wolframite-type InVO$_4$ (space group P2/c, no. 13), Fe on the vanadium site, 1/4 substitution by DFT (PBEsol) -> total spin moment m$_s$ of the cell 3 μ_B, largest local magnetic moment (spin contribution) 2.072 μ_B
rhombohedral Al4 Ga3 N7 (space group R$\bar{3}$m, no. 166), Zn on the Al site (site 2 of 2), Zn doping level: 25% by r²SCAN+D3(BJ)-ATM (remark: doubtful: the moment doesn't fit the electron count, so bands are partly filled on this k-mesh) -> total spin moment m$_s$ of the cell 0.840 μ_B, largest local magnetic moment (spin contribution) 0.359 μ_B
rhombohedral F6 Mg1 V1 (space group R$\bar{3}$, no. 148), Cl on the F site, 1/24 substitution by HSE06 hybrid DFT -> total spin moment m$_s$ of the cell 4 μ_B, largest local magnetic moment (spin contribution) 0.835 μ_B
monoclinic In1 Li1 O7 P2 (space group P2$_1$, no. 4), neutral native Li interstitial, 44-atom supercell by r2SCAN meta-GGA -> total spin moment m$_s$ of the cell 1 μ_B, largest local magnetic moment (spin contribution) 0.251 μ_B
C15 TiCo$_2$ (space group Fd$\bar{3}$m, no. 227), Au on the Co site, 1/16 substitution by DFT (PBEsol) (remark: doubtful) -> total spin moment m$_s$ of the cell 2.698 μ_B
monoclinic Ag1 K1 P1 Rb1 (space group P2$_1$/m, no. 11), neutral missing K atom, 32-atom supercell by DSH -> total spin moment m$_s$ of the cell 1 μ_B, largest local magnetic moment (spin contribution) 0.168 μ_B
monoclinic Au1 Cr1 Se4 (space group P2/m, no. 10), neutral missing Au atom, 24-atom supercell by BEEF-vdW (remark: doubtful) -> total spin moment m$_s$ of the cell 0.000 μ_B, largest local magnetic moment (spin contribution) 2.961 μ_B
cubic F6 Hf1 V1 (space group Fm$\bar{3}$m, no. 225), Ti on the vanadium site, 1/4 substitution by r2SCAN meta-GGA -> total spin moment m$_s$ of the cell 11 μ_B, largest local magnetic moment (spin contribution) 2.421 μ_B
trigonal In3 Ni2 (space group P$\bar{3}$m1, no. 164), vanadium on the Ni site, 1/12 substitution by DFT (PBEsol) (remark: doubtful) -> total spin moment m$_s$ of the cell 2.236 μ_B
orthorhombic As1 S1 (space group P2$_1$2$_1$2$_1$, no. 19), neutral native As interstitial, 32-atom supercell by OFR2 -> total spin moment m$_s$ of the cell 1 μ_B, largest local magnetic moment (spin contribution) 0.268 μ_B
monoclinic Li1 S1 Se1 Tl1 (space group C2, no. 5), P on the S site, 1/10 substitution by r²SCAN+rVV10 -> total spin moment m$_s$ of the cell 1 μ_B, largest local magnetic moment (spin contribution) 0.536 μ_B
monoclinic H1 Li3 O4 Te1 (space group P2$_1$/m, no. 11), neutral missing Te atom, 36-atom supercell by PBEsol+SOC -> total spin moment m$_s$ of the cell 2 μ_B, largest local magnetic moment (spin contribution) 0.719 μ_B, largest magnitude of the atomic orbital moment μ$_L$ 0.010 μ_B